## Si(100)-(2×1) slab fully H-capped at the dimers, one H per dimer atom, etch step (*Ge)(*Si)(*SiH)SiH + F2(g) → (*Si)(*SiH)SiHF + *GeF (F2 breaking the Si-Ge back bond; Ge in place of one of the site's Si neighbours), 1.18 nm² supercell
r²SCAN+rVV10 results
ΔZPE of reaction (separated reactants → product): 0.06 eV

## otherwise clean Si0.5Ge0.5(001)-2×1, strained to the lattice of Si (−2.0%), reaction Si2H5* → SiH(SiH3)* + H* (decomposition of an adsorbed fragment; the group's H moves to a surface Si atom that is three or more bonds from its site, and its Si atom bonds to a surface Si atom that is bonded to its site) at the two atoms of one dimer (Si-Si2H5 and Si-H), 2.36 nm² cell
r²SCAN+rVV10 results
remark: one random arrangement of the alloy
zero-point energy correction to the reaction energy: -0.01 eV